| crystal | system | method | remark | Br 3d5/2 binding energy (referenced to the Fermi level, calibrated to one measured line) [eV] |
|---|---|---|---|---|
| (0001) face of ruthenium with 25% of its hcp hollows filled by oxygen in a 2×2 superstructure | Br atom (in Br3Ti; bonded to Ti, and to 3 Ru of the surface) of reacted TiBr4 (split into Br3Ti (on O and Ru) and Br (on Ru)), 0.99 nm⁻² coverage | RPBE ΔSCF on r2SCAN+rVV10 geometries | its lab check passed, but had no case like this; other products may be lower | 69.49 |